Computed values

Compound & Symmetry & Case & Functional & Remark & Result \\
\hline
monoclinic hafnia & P21/c & interstitial titanium, μ_tot(q = +3) = 1 μB, μ_tot(q = +2) = 0 μB & HISS & the spin is unsure; a lower electronic state was found; such barriers missed their lab check, and real ones can be far lower & classical electron capture barrier at charge +3 from the configuration coordinate diagram 0.79 eV; Marcus barrier for electron capture in charge state +3 0.70 eV \\
an isolated pair of neutral Tc and Ru atoms & - & lowest electronic state found, spin-unrestricted & scalar-relativistic ωB97M-V & unlike r2SCAN's & number of excess majority-spin electrons at a distance of 0.45 Å 3; number of excess majority-spin electrons at a distance of 0.7 Å 3; number of excess majority-spin electrons at a distance of 2 Å 1 \\